reaction of TiF₃-NH₂ (a model cluster for the oxidized titanium nitride surface) with H₂O₂ in water that breaks the Ti–N bond without O–O cleavage, 3 further explicit waters, etchant at 1 mol/L, a path on which the metal first binds the new group / B3LYP-D4/C-PCM (remark: this method missed its lab check; the metal has fewer neighbors than in many solids, so may react far more easily than its film; the metal may hold too few waters; ωB97M-V's barriers on metals are below measured ones) / Gibbs free energy increase at 25 °C between the two points that define the ωB97M-V barrier: 39.9 kJ mol⁻¹
Si-C bond breaking in SiF₃-CH=CH₂ by OH⁻ in aqueous solution, modelling a low-k film as deposited or plasma-exposed, 3 further explicit waters, etchant at 1 mol/L, associative path / B3LYP-D4/C-PCM (remark: this method missed its lab check) / Gibbs free energy increase at 25 °C between the two points that define the ωB97M-V barrier: 138.8 kJ mol⁻¹
aqueous cleavage of the Si-O bond of Si(OSiH3)2(CH3)-OSiH3 (a cluster model of a low-k organosilicate) by water (helped by acetic acid), 3 further explicit waters, etchant at 1 mol/L, associative path / B3LYP-D4/C-PCM (remark: this method missed its lab check) / Gibbs free energy increase at 25 °C between the two points that define the ωB97M-V barrier: 97.6 kJ mol⁻¹
Si–Si bond rupture on H₂O attack in aqueous medium (silicon represented by the cluster Si(SiH₃)F₂–SiH₃), 1 further explicit water, in pure water, direct path with no adduct / B3LYP-D4/C-PCM (remark: this method missed its lab check) / Gibbs free energy increase at 25 °C between the two points that define the ωB97M-V barrier: 123.9 kJ mol⁻¹
Ge–O bond cleavage in Ge(OH)₃-OGe(OH)₃ (a cluster model of GeO₂) by H₃PO₄ in aqueous solution, 2 further explicit waters, etchant at 1 mol/L, associative path / B3LYP-D4/C-PCM (remark: this method missed its lab check) / Gibbs free energy increase at 25 °C between the two points that define the ωB97M-V barrier: 15.8 kJ mol⁻¹
breaking of the germanium–germanium bond in Ge(GeH₃)₂(OH)-GeH₃ (a molecular model of germanium) by the OH⁻ anion with the N(CH₃)₄⁺ cation in water, 3 further explicit waters, etchant at 1 mol/L, its parts already together, direct path with no adduct / B3LYP-D4/C-PCM (remark: this method missed its lab check; ωB97M-V's barriers for Ge and SiGe are far above those from measured etch rates) / Gibbs free energy increase at 25 °C between the two points that define the ωB97M-V barrier: 81.6 kJ mol⁻¹
aqueous F⁻-assisted H₂O₂ oxidation of the Si-Si bond of SiH₂(OH)-SiH₃, a cluster model for silicon, 3 further explicit waters, etchant at 1 mol/L, its parts already together, multistep oxidation / B3LYP-D4/C-PCM (remark: this method missed its lab check) / Gibbs free energy increase at 25 °C between the two points that define the ωB97M-V barrier: 55.4 kJ mol⁻¹
In-N hydrolysis step in acidic wet etching of InN (modeled by the In(NH₂)₂(NH₃)-NHIn(NH₂)₂(NH₃) cluster) with aqueous H₃O⁺, 3 further explicit waters, etchant at 1 mol/L, hydrolysis / B3LYP-D4/C-PCM (remark: this method missed its lab check; the metal has fewer neighbors than in many solids, so may react far more easily than its film; the metal may hold too few waters; ωB97M-V's barriers on metals are below measured ones; forms with a further bridge, which can be much lower, were left out) / Gibbs free energy increase at 25 °C between the two points that define the ωB97M-V barrier: 76.2 kJ mol⁻¹
the aqueous cleavage of the Si-O bond of Si(OH)F2-OSiH3 (a cluster model of SiO2) by water, 6 further explicit waters, in pure water, associative path / B3LYP-D4/C-PCM (remark: this method missed its lab check) / Gibbs free energy increase at 25 °C between the two points that define the ωB97M-V barrier: 31.3 kJ mol⁻¹
aqueous oxidation of the Si-Ge bond of Si(OH)-Ge at a corner of a ten-atom cage cut from silicon and capped with H, as on a (111) face, with Si elsewhere (a cluster model of SiGe) by H2O2, 3 further explicit waters, etchant at 1 mol/L, multistep oxidation / B3LYP-D4/C-PCM (remark: this method missed its lab check; ωB97M-V's barriers for Ge and SiGe are far above those from measured etch rates) / Gibbs free energy increase at 25 °C between the two points that define the ωB97M-V barrier: 84.4 kJ mol⁻¹
the aqueous cleavage of the Si-F bond of Si(OH)3-F by water, no further explicit waters, etchant at 1 mol/L, associative path / B3LYP-D4/C-PCM (remark: this method missed its lab check) / Gibbs free energy increase at 25 °C between the two points that define the ωB97M-V barrier: 131.3 kJ mol⁻¹
oxidation of the In–P bond in InP (modeled as the cluster In(OH)₂(H₂O)-PH₂) by H₂O₂ together with H₃O⁺ in water, 3 further explicit waters, etchant at 1 mol/L, its parts already together, multistep oxidation / B3LYP-D4/C-PCM (remark: this method missed its lab check; the metal has fewer neighbors than in many solids, so may react far more easily than its film; the metal may hold too few waters; ωB97M-V's barriers on metals are below measured ones) / Gibbs free energy increase at 25 °C between the two points that define the ωB97M-V barrier: 79.8 kJ mol⁻¹